Simulation summary

formula  space group  method  net spin moment [μB per atom]
LiAlO2  I41/amd  r2SCANh  0.00
Ba₂NiO₆Te  R3̄m, No. 166  r2SCAN+U  0.00
CsFeGeO₄  Cc, No. 9  r2SCAN+U  0.00
LuAgS₂ (lutetium silver sulfide)  R3̄m, No. 166  HSEsol  0.00
Ni₉P₈ (nickel phosphide)  Fm3̄m, No. 225  PBE  0.00
GdLu3S6  R3  PBE  0.70
CaRh₂Ge₂ (calcium rhodium germanide)  I4/mmm, No. 139  r²SCAN  0.00
Sn(SeO3)2  P21/c  PBE  0.00